DFT results

We ran r²SCAN+rVV10 on R-3m GaGeTe(0001) on P-3m1 Tm2O2S(0001) and found that its interfacial work of separation is 0.282 J/m2, its minimum distance across the interface d_min is 3.34 angstrom and its interface dipole Δ is -0.0788 eV.
We ran r²SCAN+rVV10 on Sn(110)/Mo3Ge(110), fit 2 and found that its interfacial work of separation is 3.57 J/m2, its minimum distance across the interface d_min is 2.74 angstrom and its work function of Sn minus that of Mo3Ge is 0.643 eV.
We ran r²SCAN+rVV10 on RbTbSe2(10-11)/GaAs(110) and found that its interfacial work of separation is 0.190 J/m2, its minimum distance across the interface d_min is 3.35 angstrom and its interface dipole Δ is -0.754 eV.
We ran r²SCAN+rVV10 on P63/mcm Y5Ge3(0001) on Fm-3m Cu(111) and found that its interfacial work of separation is 2.41 J/m2, its minimum distance across the interface d_min is 2.48 angstrom and its work function of Y5Ge3 minus that of Cu is -1.12 eV.